DFT results

According to r²SCAN+rVV10, Sb8Se9S3 (space group P-1) has a K<sub>0</sub> of 26 GPa. At the r²SCAN level, the (100) surface of TiCu3 (space group Pmmn) shows a WF of 4.6 eV.